Simulation summary

Calculations on missing O atom near the interface of amorphous SiO₂ with amorphous InGaZnO₄ (0.3 Å into the amorphous SiO2 from interface 1, at a site bonded to 1 In + 1 Si + 1 Zn) with r2SCAN (remark: one site in one model; shallow levels aren't counted; a nearby site is lower; a lower state of another sort isn't counted) yield a thermodynamically stable charge state for all Fermi levels in the gap of amorphous InGaZnO₄ of 2 e. Calculations on RuAl [Pm-3m] (under a constant hydrostatic pressure of 4 GPa, in shear on (110) along [001], other stresses relaxed, stress and strain counted from the hydrostatic state) with r2SCAN (remark: run without spin, though a magnetic state lies lower at the highest stress) yield a Ru-Al bond length (most elongated bond of this type) under a shear strain of 0% of 2.567 angstrom, a Ru-Al bond length (most elongated bond of this type) under a shear strain of 1.4% of 2.584 angstrom, a Ru-Al bond length (most elongated bond of this type) under a shear strain of 3.5% of 2.612 angstrom, a Ru-Al bond length (most elongated bond of this type) under a shear strain of 7% of 2.664 angstrom, a Ru-Al bond length (most elongated bond of this type) under a shear strain of 10.5% of 2.721 angstrom and a Ru-Al bond length (most elongated bond of this type) under a shear strain of 14% of 2.782 angstrom. With r2SCAN, we obtain for O at an interstitial site in amorphous In-Ga-Zn oxide (In:Ga:Zn = 4:1:1 at. ratio) (charge -2, as an oxide ion, with O bonded to In at 2.19 Å, In at 2.19 Å, In at 2.22 Å, In at 2.28 Å) (remark: a learned potential made the glass) a highest harmonic wavenumber of the defect with the host atoms frozen of 496 cm-1 and a Bader charge q_Bader of that O of -1.27 e. Calculations on [Al(C₄H₅O₆)(H₂O)₄]²⁺(aq) (octahedral, singlet, ligand bound by 1 alcohol OH and 1 carboxyl O, protonated at alcohol O, carboxyl O and coordinated alcohol O; ligand, in any protonation state: L-tartrate) with B3LYP-D4/C-PCM with 12 explicit outer waters yield a mean length of the Al–O bonds to the ligand's carboxyl donors of 1.904 angstrom, a mean bond length from Al to the ligand's alcohol OH of 1.912 Å, an average Al–OH₂ bond length of 1.906 angstrom, a no. of H-bonds donated to outer H₂O of 9 and a hydrogen-bond number N_HB (donor: outer waters, acceptor: solute) of 1. With r2SCAN+rVV10, we obtain for the reaction WCl4* + H2 → WHCl3* + HCl on amorphous Al₂O₃ with 7.2 OH nm⁻² after the reaction O-H* + WCl₅ → O-WCl₄* + HCl (1.11 nm² cell) (remark: one patch of a glass that a learned potential made; the precursor's own reaction is doubtful; the slab has a lower form) a bond distance of the new W-H bond in the final state of 1.68 angstrom. Calculations on a Ga atom (bonded to 4 O; 3.11 Å from the defect) at interstitial H (charge -1; as H on metal; nearest metals Zn at 1.7 Å, In at 2.0 Å, In at 2.6 Å, Zn at 3.0 Å and Ga at 3.1 Å) in amorphous indium gallium zinc oxide with an atomic ratio of In:Ga:Zn = 1:2:1 with r2SCAN (remark: not checked against measurements; a learned potential made the glass; usually not the lowest form at this charge; without the cell's charged background, about 0.2 eV higher per unit of positive charge; with the core hole its sign may differ) yield a Ga 1s binding energy shift in the initial-state approximation, relative to the Ga mean in the pristine film of -0.46 eV and an initial-state ΔBE(Ga 1s) vs. the same atom without the defect of -0.03 eV. Calculations on the point defect Irᵢ in 4H-silicon carbide [#186] (net spin 0 μB at charge +3 and 1 μB at charge +2) with HISS (remark: one charge is never the lowest (negative U); such barriers missed their lab check, and real ones can be far lower) yield a Marcus barrier height for electron trapping at the defect with charge +3 of 1.22 eV, a classical activation energy for hole capture at charge +2, from the CC diagram of 0.32 eV and a ΔE_b for h⁺ capture (Marcus), initial charge state +2 of 0.52 eV. Calculations on Si-O scission by H₃PO₄ (aqueous, HSQ cluster model SiH₂(OH)-OSiH₃) (3 further explicit waters, etchant at 1 mol/L, an alternative to the lowest path found, associative path) with ωB97M-V/C-PCM//B3LYP-D4 (remark: this method missed its lab check) yield an effective activation Gibbs energy at 25 °C (maximum rise above the lowest preceding minimum, reactants included) of 79.7 kJ/mol. Calculations on an isolated neutral Zn–Mo atom pair (lowest electronic state found, positive if the Mo end is positive) with scalar-relativistic r2SCAN yield a dipole moment μ at an interatomic distance of 2.2 Å of 0.51 D, a dipole moment μ at an interatomic distance of 2.4 Å of 0.47 D and a dipole moment μ at an interatomic distance of 2.6 Å of 0.40 D. Calculations on V-substituted orthorhombic Pca2_1 HfO₂ (V on 12.5% of cation sites) compensated by vacancies on 3.12% of cation sites (stress-free, one quasi-random Hf27V4O64 cell, single domain, axis 1 the long one and 3 along the polarization as counted from fluorite) with r2SCAN (remark: not checked against measurements) yield an elastic tensor component C44 of 72 GPa, an elastic tensor component C55 of 51 GPa and an elastic tensor component C66 of 85 GPa. Calculations on thermal ALD of Ir on Ir(111) from Ir(MeCp)(cod), then O2, then NH3 (doses: 10 Pa for 2 s then 100 Pa for 10 s then 100 Pa for 10 s, with 5 s purges, cod: 1,5-cyclooctadiene) with a mean-field microkinetic model on r2SCAN+rVV10//rev-vdW-DF2 (worse than guessing on published processes) (remark: this model missed its lab check; the model has no sink for the precursor's carbon, so any that stays limits growth) yield a lowest deposition temperature within the ALD window, scanned from 50 to 400 °C of 325 °C. With HSE06, we obtain for B_S defect in a free-standing 1T-SnS₂ monolayer (remark: the same atoms are lower as another defect; not checked against measurements) a formation energy when neutral (from α-B and α-S) of 4.86 eV. Calculations on the reaction H2(g) + Cl* → H* + HCl(g) (exchange with a surface group; the two bonds swap partners) at a surface Si atom on Si(001)-(2×1)-Cl surface (2.36 nm² cell) with transition-state theory on rev-vdW-DF2//r2SCAN+rVV10 (remark: not checked against measurements) yield a log10 of the reaction rate per free site in s⁻¹ from the gas at 1 Torr and 400 °C of -10.2, a log10 of the reaction rate per free site in s⁻¹ from the gas at 1 Torr and 600 °C of -6.9, a log10 of the reaction rate per free site in s⁻¹ from the gas at 1 Torr and 800 °C of -4.8 and a log10 of the reaction rate per free site in s⁻¹ from the gas at 1 Torr and 1000 °C of -3.3. With r2SCAN+rVV10, we obtain for the ligand transfer F* + Hhfac → hfac* + HF, which hands hfac to a top Hf atom (originally bonded to 6 F) on amorphous HfOF₂ (1.39 nm² cell) (remark: one site of one small amorphous model) a length of the O–Hf bond formed in the reaction, in the product geometry of 2.09 angstrom. Calculations on the gas-phase dissociative ionization e⁻ + GeF4(NCMe) → GeF4⁺ + MeCN + 2 e⁻ (NCMe: acetonitrile) with B2GP-PLYP-D3(BJ)//ωB97X-D3(BJ) (remark: not checked against measurements) yield a thermochemical threshold E_th(0 K) of 15.25 eV. With RPBE-D3//r2SCAN+rVV10, we obtain for SiH₃/H/Si₀.₅Ge₀.₅(100)-(2×1) with 1 ML H, i.e. one H per surface dimer atom (coverage 0.82 per nm², intact) (remark: not checked against measurements; one random arrangement of the alloy; at best metastable, as a reacted form is lower in r2SCAN+rVV10; a bond of the surface opens) a ΔE_ads (negative means binding) of -0.96 eV. With r2SCAN+rVV10 on rev-vdW-DF2 geometries, we obtain for an ordered monolayer of the phosphonic acid C6H7O3P (R-PO(OH)2 → RPO3* + H2, R = phenyl) on clean cobalt (0001) surface (3.17 molecules per nm², 1 per cell) (remark: not checked against measurements; uncertain by about 0.2 μB) a FM slab spin moment difference, coated minus uncoated of 0.8 μB per molecule. With harmonic transition-state theory on rev-vdW-DF2, we obtain for the surface reaction CH₂CHC(O)CHCHCCH* + O* ⟶ CHCHC(O)CHCHCCH* + OH* on the Mo(110) slab (remark: this method missed its lab check on barriers) a log10(k_f/s⁻¹) at 200 °C, per site at unit coverages of -1.5, a log10(k_f/s⁻¹) at 300 °C, per site at unit coverages of 1.0, a log10(k_f/s⁻¹) at 400 °C, per site at unit coverages of 2.7 and a log10 of the reverse rate coefficient in s⁻¹ per surface site at 300 °C, for unit coverages of the reacting species of 5.4. With optB88-vdW//rev-vdW-DF2, we obtain for the deposition of NiSi₂(s) from Ni(CO)₄(g) and 2 SiH₃N(CH₃)₂(g), releasing 2 HN(CH₃)₂(g), 4 CO(g) and 2 H₂(g) (remark: this method missed its lab check, putting depositions too far uphill) an electronic energy change of the reaction, ΔE of 2.24 eV, a free energy of reaction, ΔG_r, at 200 °C and a partial pressure of 1 bar for each gas of -0.86 eV, a free energy of reaction, ΔG_r, at 300 °C and a partial pressure of 1 bar for each gas of -1.48 eV and a free energy of reaction, ΔG_r, at 400 °C and a partial pressure of 1 bar for each gas of -2.09 eV. With r2SCAN+rVV10, we obtain for Al₀.₈₃Sc₀.₁₇N (wurtzite), Y content 16.7% of cation sites (stress-free, one quasi-random Al32Sc8Y8N48 cell, uniform polarization reversal through the layered hexagonal structure) a switched charge density along c divided by two (P_s) of 107.6 μC/cm2, an average displacement of the anions with respect to the cations of 1.078 angstrom and an effective charge per anion over the polarisation reversal path of -2.99 e. Calculations on gas-phase negative ion formation via e⁻ + GeH₂(CF₃) → GeH(CF₃) + H⁻ with PBE0-D3(BJ)//ωB97X-D3(BJ) (remark: not checked against measurements) yield a thermochemical threshold E_th(0 K) of 1.74 eV. With r2SCAN, we obtain for a Zn atom (bonded to 4 O; 3.21 Å from the defect) at interstitial H (charge -1; as H on metal; nearest metals Zn at 1.8 Å, In at 1.9 Å, Zn at 2.9 Å, Ga at 3.0 Å and Zn at 3.2 Å) in amorphous indium gallium zinc oxide with an atomic ratio of In:Ga:Zn = 1:1:2 (remark: such values missed their lab check; a learned potential made the glass; usually not the lowest form at this charge) a ⁶⁷Zn C_Q of 29.4 MHz and an EFG asymmetry parameter η of 0.17. Calculations on the O interstitial near the interfaces of a HfO₂/SiO₂/Si(001) gate stack (0.6 Å into the Si from interface 1, the upper (001) face of Si against SiO2, bonded to 2 Si at charge 0, bonded to 2 Si at charge -2) with HSE06 (remark: one site in one model; a metastable level; this method missed its lab check) yield an ε(-1/-2) − E_VBM, Si of 0.77 eV, a separation of the Si conduction-band bottom from the -1/-2 charge-state transition level, E_CBM − ε of 0.36 eV, a trap energy E_T − E_V for the -1/-2 transition, with respect to the a-SiO₂ valence band of 4.72 eV, a separation between the amorphous SiO₂ conduction-band edge and the -1/-2 trap level, E_C − E_t of 2.75 eV, a trap energy E_T − E_V for the -1/-2 transition, with respect to the a-HfO₂ valence band of 3.97 eV and a separation between the amorphous HfO₂ conduction-band edge and the -1/-2 trap level, E_C − E_t of 1.59 eV. Calculations on In migration by the vacancy mechanism in MgO [Fm-3m] (path: the lowest for long-range travel, on Mg's site, paired with a vacancy of Mg, charge -1) with HSE06 (remark: not checked against measurements) yield an E_m of 2.32 eV. Calculations on the gas-phase reaction Co(acac)(CO)2 + H2 → CoH(CO)2 + Hacac (acac: acetylacetonato) with CCSD(T)//PBE0-D3(BJ) (remark: not checked against measurements; a ground state's spin is unsure; a large T1 diagnostic) yield a ΔrH(298 K) of 188.9 kJ/mol. Calculations on a Cl atom (in BClHO; bonded to B) of the adsorbed product of the step O-BCl2* + H2O → O-BCl(OH)* + HCl (earlier: BCl3 binds at O-H and loses Cl as HCl) on (101) surface of α-cristobalite SiO₂ with a single-silanol density of 4.9 nm⁻² (coverage 0.61 per nm²) with r2SCAN on r2SCAN+rVV10 geometries (remark: the product may have lower forms) yield a ground-state Bader charge of Cl of -0.72 e, a final-state partial charge on Cl from Bader analysis, including the charge of the core hole of 0.07 e and an adsorbate's uptake of Bader electrons in response to core ionisation (overstates the charge transfer) of 0.14. With LAK + Boltzmann transport, we obtain for MnP-type RhSi(010) with one adsorbed N atom per cell (142 Å² surface cell) (remark: the same calculation in r2SCAN missed its lab check on pure metals) a diffusivity of surface scattering, 1 - p (0 if perfectly specular) of 0.840, an excess resistivity × film thickness per surface, thick-film limit, mean over current directions of 170.22 μΩ cm nm, a thickness-normalized surface resistivity contribution, Δρ·t per surface, thick film, [100] current direction of 290.44 μΩ cm nm, a thickness-normalized surface resistivity contribution, Δρ·t per surface, thick film, [001] current direction of 50.25 μΩ cm nm, a diffuse scattering cross section per defect of 20.0 Å² and a resistivity-thickness product increment from surface defects, per unit areal density (1 nm⁻²), referenced to the clean surface of 40.56 μΩ cm nm. Calculations on an adlayer of Cp on Si-terminated C54-TiSi2(111) (1.36 nm² cell) with rev-vdW-DF2 yield a φ (coverage 3.7 nm⁻²) of 4.23 eV, a mean Bader charge per adsorbate at 3.7 per nm² of -0.60 e, a φ (coverage 4.4 nm⁻²) of 4.04 eV and a mean Bader charge per adsorbate at 4.4 per nm² of -0.61 e. Calculations on an O atom (neighbours In at 2.01 Å (which has 6 O), In at 2.08 Å (5 O), In at 2.10 Å (5 O); 2.43 Å from the defect) at interstitial H (charge -1; as H on metal; nearest metals In at 1.8 Å, In at 1.9 Å, In at 3.2 Å, In at 3.3 Å and In at 3.4 Å) in amorphous In₂O₃ with HSE06 ΔSCF on r2SCAN geometries (remark: not checked against measurements; a learned potential made the glass; usually not the lowest form at this charge; includes a lasting rearrangement of the glass; without the cell's charged background, about 0.2 eV higher per unit of positive charge) yield an oxygen 1s core-level binding energy minus its mean value in the film without defects of -0.59 eV. With optB88-vdW//rev-vdW-DF2, we obtain for Cp(ads) + O(ads) → cyclo[CCHCHCHCH](ads) + OH(ads) on the W(110) surface (remark: the same calculation in rev-vdW-DF2 missed its lab check) a ΔE‡ from the separately adsorbed reactants of 1.49 eV. Calculations on an O atom (bonded to 2 In, 1 Ga and 1 Zn; 2.53 Å from the defect) at interstitial H (charge -1; as H on metal; nearest metals Ga at 1.6 Å, Zn at 2.0 Å, Ga at 2.8 Å, In at 3.0 Å and Ga at 3.3 Å) in amorphous InGaZnO₄ with LAK on r2SCAN geometries (remark: such values missed their lab check; a learned potential made the glass; usually not the lowest form at this charge; includes a lasting rearrangement of the glass; the sign means little, as η is near 1) yield a ¹⁷O quadrupole coupling constant (C_Q) of 2.33 MHz. Calculations on the oxidation of the Ge–Ge bond in the Ge model cluster Ge(GeH₃)(OH)₂-GeH₃ by aqueous Cl₂ (3 further explicit waters, etchant at 1 mol/L, one-step oxidation) with B3LYP-D4/C-PCM (remark: this method missed its lab check; ωB97M-V's barriers for Ge and SiGe are far above those from measured etch rates) yield a Gibbs free energy increase at 25 °C between the two points that define the ωB97M-V barrier of 62.3 kJ/mol.